Computed values

[MACE-MPA-0 (machine-learned potential)] Ru4Ir2CoNi (space group P4/mmm), 1 + 1 superlattice: formation energy = 0.07 eV per atom
[r²SCAN] ordered Hf0.25Zr0.75N (space group Cmmm): formation energy = -1.99 eV per atom
[MACE-MPA-0 (machine-learned potential)] Cd4SSe2Te (space group Pmmm): formation energy = -0.44 eV per atom
[PET-OMat-S (machine-learned potential)] MnCoCuAl (space group P4mm) (remark: not the ground state): formation energy = -0.20 eV per atom
[GGA-PBEsol] KLiTa2O6 (space group R3): formation energy = -2.70 eV per atom
[PET-OMAD-S (machine-learned potential)] Cs2CdPbCl6 (space group Fm-3m): formation energy = -1.54 eV per atom
[r²SCAN] NbWMo6 (space group Pmmm), 1/1 superlattice: formation energy = -0.05 eV per atom
[GGA-PBE] YAl2SiGe (space group P-3m1), 2/2 superlattice (remark: doubtful: it includes the strain energy of another functional's geometry): formation energy = -0.40 eV per atom
[GGA-PBEsol] ordered Al0.5Ga0.5Sb (space group C222): formation energy = 0.02 eV per atom
[PET-MAD-S 1.6+D3(BJ) (machine-learned potential)] Zn2GeSe2S2 (space group Fmm2), 1/1 superlattice: formation energy = -0.71 eV per atom
[MS2] CdMgZn2Se4 (space group P3m1) (remark: doubtful: it includes the strain energy of another functional's geometry): formation energy = -0.79 eV per atom
[r²SCAN] Pt3Se4Te2, sheet (remark: doubtful: it includes the strain energy of another functional's geometry): formation energy = -0.39 eV per atom
[DFT-LDA] ZrWSn2Se8 (space group C2/m): formation energy = -0.52 eV per atom
[r²SCAN+rVV10] ordered EuSe0.5Te0.5 (space group P4/mmm) (remark: doubtful: it includes the strain energy of another functional's geometry): formation energy = -2.12 eV per atom
[PBE+D3(BJ)] titanium disulphide (TiS2), sheet: formation energy = -1.32 eV per atom
[GGA-PBE] TiGaAl2Sb4 (space group P-4m2): formation energy = -0.03 eV per atom